Computed values

[r2SCAN, without spin-orbit coupling, over all directions] AuYO2 [No. 166]: CBM effective mass = 0.44 m₀
[r2SCAN, without spin-orbit coupling, over all directions] CaO [P63/mmc]: CBM effective mass = 0.73 m₀; vs experimental value: CaO (phase not stated): electron mass = 0.68 m_e (700 to 800 K, polaron, Hall mobility)